Computed values

gaseous Au(PMe3) (name: (trimethylphosphine)gold) was studied in ωB97M-V//ωB97X-D3(BJ), where its Au 6s contribution to the orbital from which the electron is removed in vertical ionisation equals 59 %, its P 3p contribution to the orbital from which the electron is removed in vertical ionisation equals 14 %, its P 3s contribution to the orbital from which the electron is removed in vertical ionisation equals 9 %, its Au 5d contribution to the orbital from which the electron is removed in vertical ionisation equals 5 %, its proportion of the orbital losing an electron on vertical ionization that is not described by the free atoms' occupied shells equals 9 % and its hole-orbital RMS radius (vertical ionisation) equals 2.1 Å.